First-principles data

When Hf3Si2 (#127) is calculated with SCAN, the volume per atom is 18 A^3/atom. When SnCdO3 (#8) is calculated with PBEsol, the ΔEf is -1.4 eV atom⁻¹. When CrNi3Cs2F12 (#166) is calculated with PBE+U, the net spin moment is 0.4 μB/atom. We ran PBE on SnSiGe2 (#12) and found that its distance from germanium to the closest atom in its first coordination shell is 2.419 Å and its maximum distance from Ge to its first-shell neighbors is 2.687 Å. We ran LDA on ZrGeO4 (#65) and found that its calculated direct band gap is 1.379 eV. When CaMg4Y (F-43m) is calculated with r2SCAN, the ΔEf is -0.1 eV atom⁻¹. When AlIn4N5 (#160) is calculated with MACE-MPA-0 (machine-learned potential) (remark: without LO-TO splitting), the highest Γ-point phonon frequency is 719 1/cm. When FeCo7 (P4/mmm) (-1.5% uniaxial strain along [100], other dimensions held) is calculated with PBEsol, the net spin moment is 1.7 μB/atom. We ran PBE on α-WB (I41/amd) (-2% biaxial strain in the (001) plane) (remark: doubtful: the run may have ended in a false, metastable or unconverged electronic or spin state) and found that its electronic density of states near the Fermi level (within about 0.2 eV) is 0.284 states/eV per atom. We ran PBEsol on Rh3ScC (#221) (in the unit cell of ErRh3C) and found that its average nearest-neighbour interatomic distance is 2.227 Å and its ⟨d⟩ from the Sc site to its 12 NNs is 2.908 Å. We ran r2SCAN+D4 on Mg2Cu3Ag (R-3m) and found that its calculated VBM–CBM gap is 0.0 eV. We ran PBE+D3(BJ) on Sn2S3Se (Cm) (+1.2% biaxial strain in the (100) plane) and found that its unit-cell parameter a is 24.17 Å, its b-axis lattice constant is 3.756 Å, its c is 6.497 Å, its mass density is 4.822 g/cm^3, its average nearest-neighbour interatomic distance is 2.618 Å and its distance from tin to the closest atom in its first coordination shell is 2.588 Å. We ran PBEsol on Al2SbBi (Pm) (Pm order with 56% unlike pairs) and found that its total energy with respect to the Pm configuration with 44% unlike-atom pairs is -1.071 meV atom⁻¹. We ran LDA on Li (Fm-3m) and found that its electronic density of states near the Fermi level (within about 0.2 eV) is 0.503 states/eV per atom and its Fermi velocity averaged over the Fermi surface is 7.813 10⁵ m/s. When Ru3CaSr2O9 (#123) is calculated with r2SCAN+D3(BJ)-ATM, the net spin moment is 0.4 μB/atom. We ran PET-MAD-S 1.6 (machine-learned potential) on cubic perovskite MoBaO3 (pressurized to 20 GPa) and found that its volume per atom is 12 A^3/atom. When AlBN2 (#26) (+2% strain applied along the [100] axis) is calculated with GW (G0W0 from PBE), the calculated direct band gap is 6.067 eV. We ran rev-vdW-DF2 on NiSiBr6 (#123) and found that its volume per atom is 31 A^3/atom. When Ca6CN2Te (#123) is calculated with MACE-MPA-0 (machine-learned potential), the volume per atom is 21 A^3/atom. When In5GaN6 (#156) (biaxial ε∥ = +3%, (11-20) plane) is calculated with PET-MAD-S 1.6 (machine-learned potential), the strain energy per atom is 20.37 meV atom⁻¹ and the average in-plane stress (tensile positive) is 7.262 GPa. We ran PBE on MoW2O9 (#65) (+1.5% strain applied along the [010] axis) (remark: doubtful: the gap is so narrow that the bands may be inverted) and found that its orientationally averaged effective hole mass (harmonic average) is 1.912 m₀. We ran PBEsol on cubic AlGdO3 and found that its net spin moment is 1.4 μB/atom. When MoLa2SbSe2 (#115) (pressurized to 1 GPa) is calculated with PBE, the relative volume change is -1.492 %. When NbN (Fm-3m) is calculated with PBEsol, the electronic density of states near the Fermi level (within about 0.2 eV) is 0.462 states/eV per atom and the Fermi velocity averaged over the Fermi surface is 8.419 10⁵ m/s.